Calculated properties

## the reaction Ti(N(CH3)2)2(Cp)* → Ti(N(CH3)2)2* + (Cp)* on Si-terminated TiSi(210) (axes b < c < a)
r²SCAN+rVV10//rev-vdW-DF2 results
remark: this method puts whole depositions too far uphill
ΔE_r (each adsorbed species calculated separately): 0.39 eV

## the transition state of the gas-phase protolysis MoOCl4 + (CH3)3CNH2 → MoO((CH3)3CNH)Cl3 + HCl, singlet path
ωB97X-D3(BJ) results
imaginary frequency magnitude: 598 cm^-1
q_Hirshfeld (first reactant fragment): -0.08 e

## tetragonal (P42/nmc) phase of HfO2 doped with Be on 3.12% of cation sites, with 1.56% of the O sites vacant for charge compensation, +2% biaxial strain relative to the polar phase's (111) plane, lowest-energy orientation for this phase, one Hf31BeO63 SQS cell
r²SCAN+rVV10 results
remark: the tetragonal cell is distorted, and is tetragonal only on average
mean net Bader charge of Be: 1.76 e
mean net Bader charge of Hf: 2.73 e
mean net Bader charge of O: -1.37 e

## SiMe2(NMe2)2 adsorbed on Si0.5Ge0.5(100)-(2×1), with one H on each dimer atom, coverage 0.82 per nm², intact
HSE06-D3//r²SCAN+rVV10 results
remark: not checked against measurements; one random arrangement of the alloy
adsorption energy (negative if bound): -0.67 eV

## homolytic cleavage of the Li–Cl bond in gaseous LiCl
PBE0-D3(BJ)//ωB97X-D3(BJ) results
remark: not checked against measurements
dissociation energy at 0 K: 4.62 eV

## amorphous multicomponent oxide with In, Ga and Zn cations in a mole ratio of 5:1:6, H atom (neighbours Ga at 1.62 Å (which has 3 O), Zn at 1.88 Å (3 O); nearest O at 2.71 and 2.88 Å) at an O vacancy holding one H (charge -1; as H on metal; the missing O was bonded to 1 In, 1 Ga and 1 Zn; nearest metals Ga at 1.8 Å, Zn at 2.1 Å, In at 2.7 Å, In at 3.0 Å and Zn at 3.0 Å)
LAK on r²SCAN geometries results
remark: such values missed their lab check, which had only other elements; a learned potential made the glass; it may ionize in a larger cell; metals trap two of the electrons, and in HSE06 such forms are almost never as stable as charge +1; includes a lasting rearrangement of the glass
²H quadrupolar coupling constant (C_Q): 0.069 MHz
asymmetry parameter of the nuclear quadrupole interaction: 0.28

## H_i defect in amorphous In-Ga-Zn oxide, cation ratio In:Ga:Zn = 10:1:1, 177-atom cell, configuration 2
HSE06 + transition-state theory with r²SCAN prefactors results
remark: a learned potential made the glass; the activation energy is too high, to judge by measurements
common logarithm of the defect's diffusion coefficient in cm² s⁻¹, charge state +1, 100 °C: -21.8
common logarithm of the defect's diffusion coefficient in cm² s⁻¹, charge state +1, 200 °C: -17.0
common logarithm of the defect's diffusion coefficient in cm² s⁻¹, charge state +1, 300 °C: -14.0
common logarithm of the defect's diffusion coefficient in cm² s⁻¹, charge state +1, 400 °C: -11.9

## β-Si3N4(0001) terminated with 6.0 NH2 and 6.0 NH groups per nm², reaction N-SiH2(NEt2)* + H → N-SiH2* + HNEt2 (ligand's removal by a hydrogen atom; following N-H* + SiH2(NEt2)2 → N-SiH2(NEt2)* + HNEt2; the grafted Si is bonded to one NH of the surface), 1.50 nm² surface cell
RPBE//r²SCAN+rVV10 results
remark: not checked against measurements; includes a rearrangement after desorption; the saddle covers only part of the step
ΔE‡_overall, largest rise from any state to a subsequent one, desorption step included: 0.53 eV

## LuPdIn in P-62m
r²SCAN + spin-orbit coupling results
remark: not checked against measurements
total EPC strength λ: 0.585
λ_tr along the a axis: 0.558
λ_tr along the c axis: 0.735
logarithmically averaged phonon energy ħω_log: 8.96 meV

## gas-phase dissociative ionization e⁻ + LaCl2(NEtMe) → LaCl2 + NEtMe⁺ (rearranged) + 2 e⁻
r²SCAN-D4//ωB97X-D3(BJ) results
remark: not checked against measurements
thermodynamic threshold energy at 0 K: 8.91 eV

## O/ML-MoS2 at 8.6 O per nm², 1.40 nm² surface cell
r²SCAN+rVV10 results
remark: a rebuilt layer, which a real surface needn't reach
mean net atomic charge (Bader) before modification, surface Mo that gains 1 added O neighbours: 1.33 e
mean net atomic charge (Bader) after modification, surface Mo with 1 added O neighbors: 1.55 e
average backbond length to S before the modification for surface Mo bound to 1 of the added O (intact backbonds only): 2.403 Å
avg. Mo-S back bond length, modified surface, intact bonds, surface Mo with 1 added O: 2.403 Å

## C–H scission of CpH* to (Cp)* and H* over the NiSi(111) facet terminated by nickel and silicon
harmonic transition-state theory on rev-vdW-DF2 results
remark: this method missed its lab check on barriers
log10 of the forward rate constant in s⁻¹ at 200 °C: 5.5
log10 of the forward rate constant in s⁻¹ at 300 °C: 6.9
log10 of the forward rate constant in s⁻¹ at 400 °C: 7.9
log10(k_rev/s⁻¹) at 300 °C, per site at unit coverages: 2.6
reactive sticking coefficient at 300 °C (log10): 0.0

## amorphous InGaZnO4 (cooled at 270 K/ps), In atom (bonded to 6 O; 3.48 Å from the defect) at an O vacancy holding one H (charge -1; as H on metal; the missing O was bonded to 1 In, 1 Ga and 2 Zn; nearest metals Ga at 1.9 Å, Zn at 2.4 Å, Zn at 2.5 Å, In at 2.9 Å and Ga at 3.4 Å)
DFT (r2SCAN) results
remark: not checked against measurements; a learned potential made the glass; it may ionize in a larger cell; metals trap two of the electrons, and in HSE06 such forms are almost never as stable as charge +1; without the cell's charged background, about 0.2 eV higher per unit of positive charge; with the core hole its sign may differ
initial-state In 1s core-level binding energy shift relative to the In average in the defect-free film: -0.17 eV
initial-state contribution to the In 1s binding energy shift, referenced to the same atom with no defect present: 0.32 eV

## RhSi in P2_13, freestanding nanowire (growth direction [100], diameter 1.15 nm), Rh19Si19 per period, 38 atoms in total
RPBE on rescaled r²SCAN geometries results
remark: not checked against measurements
energy per atom relative to the bulk crystal at 0 K: 0.408 eV/atom
excess energy normalized by the nominal surface area at 0 K: 1.43 J/m2

## ScAl in Pm-3m, Sc(Al)
r²SCAN + dilute-defect thermodynamics results
remark: not checked against measurements; it's magnetic in only some functionals
effective energy of formation of the defect at low temperature, stoichiometric crystal: 0.69 eV

## O2 on the (0001) face of hydroxylated hexagonal La2O3 with 10.0 OH/nm², molecular adsorption, coverage 0.83 nm⁻²
r²SCAN+rVV10 results
remark: one of several forms of this termination; the surface is metastable, as it has a lower form
adsorption-induced deformation energy of the surface: 0.00 eV
adsorbate preparation energy: 0.00 eV
interaction term of the adsorption energy, with adsorbate and surface in their deformed geometries: -0.23 eV
nonlocal dispersion contribution to the adsorption energy: -0.13 eV
zero-point energy change upon adsorption (ΔZPE): 0.02 eV
highest harmonic vibrational frequency of the adsorbate: 1564 cm^-1

## ScRu3C in Pm-3m, Fuchs–Sondheimer p = 0, no grain-boundary scattering, averaged over orientations
PBEsol + a Boltzmann size-effect model results
remark: not checked against measurements; its bulk resistivity comes from a calculation that missed its lab check
film resistivity ρ at t = 5 nm, T = 295 K: 30.2 μΩ-cm
film resistivity ρ at t = 10 nm, T = 295 K: 23.7 μΩ-cm
film resistivity ρ at t = 20 nm, T = 295 K: 20.3 μΩ-cm
film resistivity ρ at t = 50 nm, T = 295 K: 18.3 μΩ-cm

## [FeCl(OH)(H2O)4]⁰(aq), oct., mult. = 5
ωB97M-V/SMD//B3LYP-D4 with no outer waters results
IAO charge on Fe: 1.36 e
Knizia IAO charge on the ligated Cl atom: -0.80 e
average intrinsic atomic orbital (IAO) charge per coordinated water molecule: 0.06 e
q_IAO(OH ligand): -0.78 e
IAO charge on the most positive H: 0.426 e
spin population ρ_s(Fe): 3.76

## hydroxylated (111) surface of bixbyite-type In2O3, bearing 3.4 bridging OH groups per square nanometre, reaction O-H* + InMe3 → O-InMe2* + CH4 (first ligand exchange), 1.78 nm² surface cell
r²SCAN+rVV10 results
new In-O bond length in the product: 2.27 Å

## OH⁻-induced Si–Si cleavage of Si(OH)3-SiH2OH in water (cluster model for Si), microsolvated by 3 extra waters, 1 mol/L etchant, associative route
LC-ωPBE-D3(BJ)/SMD//B3LYP-D4 results
remark: this method missed its lab check
G_rel of the reactant complex (RC) at 25 °C, with the infinitely separated reactants set to zero: -10.3 kJ mol⁻¹
Gibbs free energy of the first transition state (Si-O bond formation) relative to the separated reactants at 25 °C: 37.0 kJ mol⁻¹
relative Gibbs energy of intermediate 1 (adduct, 25 °C, separated reactants = 0): 12.3 kJ mol⁻¹
free energy of the second transition state (Si–Si bond breaking) with respect to the isolated reactants at 25 °C: 44.2 kJ mol⁻¹
relative free energy of the bond-cleaved second intermediate bearing a new group on its center (25 °C, sum of isolated reactants set to zero): 8.9 kJ mol⁻¹
ΔG‡ for H transfer via TS3 measured from the separated reactants at 25 °C: 2.6 kJ mol⁻¹

## reaction AlH2(Cp)* → AlH(Cp)* + H* on Al/Ir-terminated IrAl(110)
optB88-vdW//rev-vdW-DF2 results
remark: the same calculation in rev-vdW-DF2 missed its lab check; a bond is so stretched that an adsorbate may be little more than its pieces; the saddle has no imaginary mode on a rigid slab
reaction barrier measured from the adsorbed reactant: 0.28 eV

## initially bare TiN(100), then modified (N replaced by O: 1.4 per nm²), recoil ejection of TiO from the surface, kick along the outward normal to the group TiO as a whole with ligands that it shared with its neighbours, which has 4 Ti-N and 4 O-Ti bonds to the surface and whose Ti lies 0.20 Å below the highest atom, 0.71 nm² cell at 0 K, one trajectory after a recoil of 11.17 eV
r²SCAN molecular dynamics results
atomic-sphere magnetic moment of the TiO group at t = 109.96 fs: 1.36 μ_B
atomic-sphere magnetic moment of the TiO group at t = 139.62 fs: 1.21 μ_B

## GaN, Li(Ga)-F(N) associate, minimum-energy configuration at every charge state
hybrid DFT (HSE06) results
remark: not checked against measurements
ΔE_f (q = 0) at a hydrostatic volume change ΔV/V_0 = -1.5%: 72 meV
ΔE_f (q = 0) at a hydrostatic volume change ΔV/V_0 = +1.5%: -81 meV
formation energy at -2% (001) biaxial strain relative to the unstrained crystal, q = 0: 125 meV
formation energy at +2% (001) biaxial strain relative to the unstrained crystal, q = 0: -223 meV
ΔE_form (-1% strain, uniaxial stress ∥ [100], q = 0, most stable orientation): 25 meV
ΔE_form (+1% strain, uniaxial stress ∥ [100], q = 0, most stable orientation): -36 meV

## Si(100)-(2×1):H, one H per surface dimer atom, reaction Si-H* + GaMe3 → Si-GaMe2* + CH4 (ligand exchange on a hydrogen-ended surface), 1.18 nm² surface cell
rev-vdW-DF2//r²SCAN+rVV10 results
remark: not checked against measurements
adsorption energy before reaction (negative if bound): -0.42 eV
reaction energy ΔE, separated reactants → separated products: -0.94 eV
E_rxn with the gaseous product still adsorbed, relative to the separated reactants: -1.07 eV
desorption energy E_des (gaseous product): 0.13 eV